[r²SCAN on r²SCAN+rVV10 geometries] SiBCN (amorphous, 8 at% H, model formula Si28B24N54C8H10), reaction B-C + HBr → B-Br + H-C of one molecule with one B-C bond, at one 1.61 Å bond picked for a low transition state and for a low product, with the attacked B bonded to 2 N and 1 C, and the leaving C to 4 B at angles of 109°, 111° and 118° to the bond (remark: not checked against measurements; the glass is a bond-switching model; this glass's gap and easiest reactions may be those of defects): energy of the molecule beside the bond before it reacts (relative to the free gas and the empty glass) = -0.40 eV
[r²SCAN with semicore states] amorphous In-Ga-Zn oxide (In:Ga:Zn = 1:2:1), O atom (bonded to 2 Ga and 1 Zn at 1.83 to 2.02 Å), defect-free, quenched sample 6 (remark: such values missed their lab check; a learned potential made the glass): quadrupole coupling C_Q of ¹⁷O = 5.30 MHz